Simulation summary

Ba2Sr4Al3Sb3O18 (P-3m1)
functional: r2SCAN meta-GGA
shear modulus: 113 GPa
Young's modulus: 278 GPa

La3InO6 (Ia-3)
functional: r2SCAN meta-GGA
shear modulus: 37.9 GPa
Young's modulus: 103 GPa

Sr4CoNi3B4N4 (P-42m)
functional: r2SCAN meta-GGA
shear modulus: 66 GPa
Young's modulus: 167 GPa

CrZr2VN4 (R-3m)
functional: r2SCAN meta-GGA
shear modulus: 168 GPa
Young's modulus: 410 GPa

RhPO4 (Pnma)
functional: r2SCAN meta-GGA
shear modulus: 82 GPa
Young's modulus: 206 GPa

Hf5ZrZn6 (Cmmm)
functional: r2SCAN meta-GGA
shear modulus: 54 GPa
Young's modulus: 142 GPa

CuTaO3 (R-3c)
functional: r2SCAN+U+rVV10
shear modulus: 84 GPa
Young's modulus: 225 GPa

Mg4NbRh4Ga (Amm2)
functional: r2SCAN meta-GGA
shear modulus: 62 GPa
Young's modulus: 157 GPa

Rb6BaBi4Zr4O18 (P2/m)
functional: r2SCAN meta-GGA
shear modulus: 28 GPa
Young's modulus: 70 GPa

MnFeMoSb2(PO4)6 (R3)
functional: r2SCAN+U
shear modulus: 47 GPa
Young's modulus: 115 GPa

Mg15Ti16RuO48 (R3)
functional: r2SCAN meta-GGA
shear modulus: 94 GPa
Young's modulus: 240 GPa

Cs2Cd3S4 (Ibam)
functional: r2SCAN meta-GGA
shear modulus: 13 GPa
Young's modulus: 32 GPa

ZrTe5 (Cmcm)
functional: r2SCAN+D4
shear modulus: 11 GPa
Young's modulus: 29 GPa
experiment: Young's modulus = 110 GPa (orthorhombic, single crystal, 298 K, approximate value, flexural, vibrating reed)

Aurivillius-phase BaBi4Ti4O15 (Cmc2_1)
functional: r2SCAN meta-GGA
shear modulus: 39 GPa
Young's modulus: 100 GPa

Zr3CTe (Cmcm)
functional: r2SCAN meta-GGA
shear modulus: 72 GPa
Young's modulus: 183 GPa

TiVO4 (C2/m)
functional: r2SCAN+U+rVV10
shear modulus: 68 GPa
Young's modulus: 181 GPa

Ta8As3Se (P4mm)
functional: r2SCAN+rVV10
shear modulus: 85 GPa
Young's modulus: 202 GPa

Li2O (Pnma)
functional: r2SCAN meta-GGA
shear modulus: 51 GPa
Young's modulus: 126 GPa
experiment: Li2O (Fm-3m): Young's modulus = 140 GPa (ceramic)

Be4ZrN4 (C2/c)
functional: r2SCAN meta-GGA
shear modulus: 124 GPa
Young's modulus: 307 GPa

Zr2CN (P4/mmm)
functional: r2SCAN meta-GGA
shear modulus: 184 GPa
Young's modulus: 443 GPa

La13Nd6O28 (P-3m1)
functional: r2SCAN meta-GGA
shear modulus: 33 GPa
Young's modulus: 91 GPa

Tm2YSiO5N (Cmc2_1)
functional: r2SCAN meta-GGA
shear modulus: 73 GPa
Young's modulus: 191 GPa

Ni2VRe2AsO14 (P-31c)
functional: r2SCAN+U+rVV10
shear modulus: 41 GPa
Young's modulus: 102 GPa

CdZnSi2As4 (I-4)
functional: r2SCAN meta-GGA
shear modulus: 41 GPa
Young's modulus: 103 GPa

MgIrSn (F-43m)
functional: r2SCAN meta-GGA
shear modulus: 37 GPa
Young's modulus: 101 GPa

Ni3RhPt2 (C2/m)
functional: r2SCAN meta-GGA
shear modulus: 112 GPa
Young's modulus: 288 GPa

AgHgTeI (P212121)
functional: r2SCAN+rVV10
shear modulus: 7 GPa
Young's modulus: 19 GPa

Ni7Pd2B8 (C2/m)
functional: r2SCAN meta-GGA
shear modulus: 95 GPa
Young's modulus: 254 GPa

Rb2MgAlGe2 (Pmma)
functional: r2SCAN meta-GGA
shear modulus: 15 GPa
Young's modulus: 38 GPa

Th3PaC4 (C2/m)
functional: r2SCAN+rVV10
shear modulus: 80 GPa
Young's modulus: 204 GPa

RbCuAu4 (Cmmm)
functional: r2SCAN meta-GGA
shear modulus: 29 GPa
Young's modulus: 77 GPa

TcBe4Si (F-43m)
functional: r2SCAN meta-GGA
shear modulus: 87 GPa
Young's modulus: 225 GPa